| Formula | System | Method | Remark | Result |
|---|---|---|---|---|
| (100)-oriented TaC with a clean surface | etch step CCl4(g) → CCl3 (on 2 Ta) + Cl (on 1 Ta), where the CCl3 is held only through its Cl, with no bond from its C to the surface (CCl4 breaking its C-Cl bond), 1.29 nm² cell | r²SCAN+rVV10 | not checked against measurements; a far lower form of the product probably exists | ΔE_rxn (separated reactants → product) -2.83 eV |
| Si0.5Ge0.5(100)-(2×1), with one Cl on each dimer atom | etch step (*GeCl)(*Si)2SiCl + H(g) → (*Si)2SiHCl + *GeCl• (H• breaking the Si-Ge dimer bond, from the Si side), at a site where one Si atom starts bonded to Cl at 2.05, Si at 2.35, Si at 2.36, Ge at 2.47 Å, 1.22 nm² cell | HSE06-D3(BJ)//r²SCAN+rVV10 with a ωB97M-V cluster correction | not checked against measurements; one random arrangement of the alloy | ΔE_rxn (separated reactants → product) -1.57 eV |
| the reaction Ru(C2H4)Cl(CO)3* → RuCl(CO)3* + C2H4* on Al/Ru-terminated RuAl(110) | - | r²SCAN+rVV10//rev-vdW-DF2 | this method puts whole depositions too far uphill; a ligand is bound by another atom than usual; the slab's lower magnetic state isn't used | reaction energy with each species adsorbed separately -0.35 eV |
| the reaction CH3OH* → CH3O* + H* on Rh(111) precovered with 11.9 F per nm² | 1.01 nm² cell | optB88-vdW//rev-vdW-DF2 | not checked against measurements | reaction energy with each species adsorbed separately 1.47 eV |
| the reaction CH3CH2C* → CH3CHC* + H* on Al/Cu-terminated θ-CuAl2(101) | - | optB88-vdW//rev-vdW-DF2 | not checked against measurements | reaction energy with each species adsorbed separately -0.01 eV |
| amorphous GeS₂ network | reaction Ge-S + HCl → Ge-Cl + H-S of one molecule with one Ge-S bond, mean over 3 typical bonds | r²SCAN on r²SCAN+rVV10 geometries | the same calculation in r2SCAN+rVV10 missed its lab check on reaction energies; a learned potential made the glass | energy of reaction from the separated gas molecule and glass, negative when energetically favored 0.29 eV |
| the reaction CH3CCH* → CH2CCH* + H* on Ir(100) | - | RPBE//rev-vdW-DF2 | not checked against measurements | reaction energy with each species adsorbed separately 0.02 eV |
| cyclo[CH₂CH₂CH₂CH₂CH₂]* → cyclo[CH₂CH₂CH₂CH₂CH]* + H* on the Mo/Si-terminated tetragonal MoSi₂(110) surface | - | optB88-vdW//rev-vdW-DF2 | not checked against measurements | reaction energy with each species adsorbed separately 0.36 eV |
| bond scission in CH₃CH₂CH₂CH₃* yielding CH₃CH₂CH₂CH₂* + H* on Si-terminated HfSi(210) (axes chosen so that b < c < a) | - | r²SCAN+rVV10//rev-vdW-DF2 | not checked against measurements | reaction energy with each species adsorbed separately 0.52 eV |
| chlorinated rutile TiO2(110), with 2.6 terminal Cl and 2.6 bridging Cl per nm² | etch step *TiCl2 + HCl(g) → *TiCl2-Cl + H (on 1 O), where Cl is shared with Ti (HCl splitting its H-Cl bond), at a site where one Ti atom starts bonded to O at 1.83, O at 1.84, O at 1.96, O at 2.01, Cl at 2.47, Cl at 2.50 Å, 1.15 nm² cell | ωB97M-V//r²SCAN+rVV10 | not checked against measurements; includes the strain of a crowded layer; other bonds change too; sensitive to the slab's thickness; the product isn't quite the equation's | ΔE_rxn (separated reactants → product) -0.22 eV |
| bare Nb(110) surface | reaction H2 → H* + H* (dissociative adsorption), 1.23 nm² cell | r²SCAN+rVV10 | not checked against measurements | reaction energy ΔE, separated reactants → product -1.99 eV; energy of reaction from isolated reactants to product, at the best site identified -2.11 eV |
| clean (2×2)-reconstructed InN(0001) with indium adatoms | reaction B(C2H5)3(g) → B(C2H5)2* + C2H5* (dissociative adsorption; B(C2H5)2 goes to the In adatom and C2H5 to the In rest atom) at an adatom and the nearest rest atom (bare In and bare In), 1.30 nm² cell | r²SCAN+rVV10 | not checked against measurements | reaction energy ΔE, separated reactants → product 0.06 eV |
| dissociation step Al(N(CH₃)₂)F₂_ads → Al(N(CH₃)₂)F_ads + F_ads at the Al-terminated (10-11) facet of Ni₂Al₃ | - | rev-vdW-DF2 | this method puts whole depositions too far uphill | reaction energy with each species adsorbed separately 0.36 eV |
| Si(110), with one F on each top Si atom | etch step (*Si)SiF3 + H2O(g) → *SiH + SiF3(OH)(g) (H2O breaking the last Si-Si back bond; once the site has reacted with 2 F2), 1.25 nm² cell | RPBE//r²SCAN+rVV10 | not checked against measurements; may include the relief of strain in an etched pit | E(separated products) − E(separated reactants) -3.28 eV; ΔE_rxn from isolated reactants to adsorbed products (before desorption) -3.08 eV; desorption energy of the gas-phase product -0.20 eV |
| reaction SiH3CH3* → CH3* + SiH3* on Ni/Si-terminated NiSi(111) precovered with 1.9 Me-amd per nm² | 1.54 nm² cell, Me-amd: N,N'-dimethylacetamidinate | RPBE//rev-vdW-DF2 | not checked against measurements; the layer rearranges into a higher form than its reference, and a lower one may exist; the search may have missed a lower arrangement of the layer | reaction energy with each species adsorbed separately -1.67 eV |
| the reaction Zn(C2H5)* + WOF4* → Zn(C2H5)F* + WOF3* on W(110) | - | rev-vdW-DF2 | this method puts whole depositions too far uphill; an adsorbate has partly split | reaction energy with each species adsorbed separately -0.59 eV |
| reaction Zr(MeCp)2* → Zr(cyclo[C(CH3)CHCCHCH])(MeCp)* + H* on Al-terminated D023-ZrAl3(110) | - | r²SCAN+rVV10//rev-vdW-DF2 | this method puts whole depositions too far uphill; an adsorbate's ring lies on the surface, and has nearly left its metal | reaction energy with each species adsorbed separately -0.36 eV |
| the reaction Ti(CH3CH(CH3)O)(CH3C(CH3)O)* → Ti(CH3CH(CH3)O)* + CH3C(CH3)O* on Si/Ti-terminated Ti5Si3(0001) | - | r²SCAN+rVV10//rev-vdW-DF2 | this method puts whole depositions too far uphill; run without spin, with rev-vdW-DF2's change with spin added; the program warned about an electronic state | reaction energy with each species adsorbed separately 0.21 eV |
| the reaction Ta(CH3O)5(NH)* → Ta(CH3O)5* + NH* on N-terminated ε-TaN(10-11) | - | r²SCAN+rVV10//rev-vdW-DF2 | this method puts whole depositions too far uphill | reaction energy with each species adsorbed separately -0.93 eV |
| the reaction CH3CH(CH3)NCHCHNC(CH3)CH3* + O* → CH3CH(CH3)NCHCNC(CH3)CH3* + OH* on Ni(111) | - | rev-vdW-DF2 | not checked against measurements | reaction energy with each species adsorbed separately 0.00 eV |
| the reaction Al(C2H5)F2* → Al(C2H5)F* + F* on Al-terminated NiAl(100) | - | r²SCAN+rVV10//rev-vdW-DF2 | this method puts whole depositions too far uphill | reaction energy with each species adsorbed separately 0.17 eV |
| H₂* → 2 H* on Si-terminated TaSi₂(10-12) at 5.2 Cl nm⁻² precoverage | 1.53 nm² cell | rev-vdW-DF2 | not checked against measurements | reaction energy with each species adsorbed separately -0.41 eV |
| CH₃OH(ads) → CH₂OH(ads) + H(ads) on MeCp-covered Ru(0001) (1.9 MeCp/nm²) | 1.59 nm² cell | RPBE//rev-vdW-DF2 | not checked against measurements | reaction energy with each species adsorbed separately 0.07 eV |
| reaction HfH(cyclo[CCHCHCHCH])(Cp)* → HfH(Cp)* + cyclo[CCHCHCHCH]* on Hf/N-terminated HfN(100) | - | rev-vdW-DF2 | this method puts whole depositions too far uphill | reaction energy with each species adsorbed separately 1.10 eV |
| reaction Co(tmeda)Cl2* → Co(tmeda)Cl* + Cl* on Co/Si-terminated CoSi2(110) | tmeda: tetramethylethylenediamine | optB88-vdW//rev-vdW-DF2 | this method puts whole depositions too far uphill | reaction energy with each species adsorbed separately -0.60 eV |
| hydroxylated (0001) surface of α-Al₂O₃ with a bridging OH density of 15.3 nm⁻² | reaction O-H* + O-AlMe2* → (O)2AlMe* + CH4 (later ligand exchange; following O-H* + AlMe3 → O-AlMe2* + CH4; the grafted Al is bonded to one O and one OH of the surface), 1.37 nm² cell | ωB97M-V//r²SCAN+rVV10 | not checked against measurements | reaction energy to separated products at the most favorable site found -1.61 eV |
| otherwise bare GaN(10-10) | reaction H2O(g) + CH3* → OH* + CH4(g) (exchange with a surface group; the molecule's H atom bonds to the surface group's C atom, and the rest of the molecule stays on the surface) at a surface Ga atom, a neighbouring N bears H, 1.32 nm² cell | rev-vdW-DF2//r²SCAN+rVV10 | not checked against measurements | energy of reaction between isolated reactants and isolated products -0.77 eV |
| amorphous LaAlO3 | reaction La-O + H2 → La-H + H-O of one molecule with one La-O bond, at one 2.5 Å bond picked as typical, with the attacked La bonded to 8 O, and the leaving O to 1 Al and 3 La at angles of 92°, 98° and 104° to the bond | rev-vdW-DF2 on r²SCAN+rVV10 geometries | the same calculation in r2SCAN+rVV10 missed its lab check on reaction energies; a learned potential made the glass; other bonds change too; the search is unsure in glasses with a metal; includes a lasting rearrangement of the glass | energy of reaction from the separated gas molecule and glass, negative when energetically favored 1.60 eV |
| elementary step MoNBr₂* → MoBr₂* + N* over Mo/N-terminated β-Mo₂N(001) | - | RPBE//rev-vdW-DF2 | this method puts whole depositions too far uphill | reaction energy with each species adsorbed separately 0.10 eV |
| SiH₄* → SiH₃* + H* step on CsCl-type RuSi(110) with Ru/Si termination and a tmm precoverage of 2.1 nm⁻² | 0.97 nm² cell, tmm: trimethylenemethane | r²SCAN+rVV10//rev-vdW-DF2 | not checked against measurements; it may split as it lands | reaction energy with each species adsorbed separately -0.20 eV |
| reaction H2* + Cl* → HCl* + H* on Si-terminated PtSi(011) (axes b < a < c) precovered with 6.3 Cl per nm² | 1.58 nm² cell | r²SCAN+rVV10//rev-vdW-DF2 | not checked against measurements; the layer rearranges into a higher form than its reference, and a lower one may exist; the surface itself rearranges | reaction energy with each species adsorbed separately -0.08 eV |
| OH-terminated α-cristobalite SiO₂(101) with 4.9 OH nm⁻² as single silanols | reaction O-AlMeCl* + H → O-AlMe* + HCl (ligand's removal by a hydrogen atom; following O-H* + AlMe2Cl → O-AlMeCl* + CH4; the grafted Al is bonded to one O and one OH of the surface), 1.63 nm² cell | r²SCAN+rVV10 | not checked against measurements | E(separated products) − E(separated reactants) 1.03 eV; E(adsorbed products before desorption) − E(separated reactants) 0.72 eV; desorption energy E_des of the gaseous product 0.31 eV |